First-principles data

| Crystal | Case | Functional | Remark | Reaction energy ΔE for taking up the ligand [eV] |
|---|---|---|---|---|
| α-AlF3(01-12) plus one AlF3 unit | reaction Al* + F* + SiH4(g) → AlH* + SiH3F(g) at the added Al atom (originally bonded to 5 F), in-plane supercell area: 1.92 nm2 | RPBE//r2SCAN+rVV10 | not checked against measurements | 0.51 |
| chlorinated m-HfO2(-111) with 9.2 Cl/nm² | reaction Hf(tfac)* + Cl* + Htfac(g) → Hf(tfac)2* + HCl(g) (tfac = trifluoroacetylacetonate) at a top Hf atom (originally bonded to 4 O and 3 Cl), in-plane supercell area: 1.31 nm2 | RPBE//r2SCAN+rVV10 | not checked against measurements; includes the strain of a crowded layer; may include a rearrangement of the surface | 0.86 |
| (01-12)-oriented InF3 surface | reaction In(HCOO)2* + F* + HCOOH(g) → In(HCOO)3* + HF(g) at a top In atom (originally bonded to 6 F), in-plane supercell area: 1.17 nm2 | HSE06-D3(BJ)//r2SCAN+rVV10 | not checked against measurements; a state may be metastable | 0.11 |
| bare (0001) surface of α-Al2O3 | reaction Al(dmae)* + Hdmae(g) → Al(dmae)2* + H* (on O) (dmae = 2-dimethylaminoethoxide) at a top Al atom (originally bonded to 3 O), in-plane supercell area: 1.37 nm2 | HSE06-D3(BJ)//r2SCAN+rVV10 | not checked against measurements; crowded by its periodic images | -3.41 |